Ni5CuSn6 in P-3m1 was studied in DFT-PBE, where its E_f equals -0.21 eV per atom.
Sn2CS in P63/mmc was studied in PET-OMAD-S (machine-learned potential), where its E_f equals 0.45 eV per atom.
NbSn2O6 in P-3m1 was studied in DFT-r2SCAN (remark: doubtful: it includes the strain energy of another functional's geometry), where its E_f equals -1.93 eV per atom.
Si6C5Ge in P3m1 was studied in MACE-MPA-0 (machine-learned potential) (remark: doubtful: it includes the strain energy of another functional's geometry), where its E_f equals -0.09 eV per atom.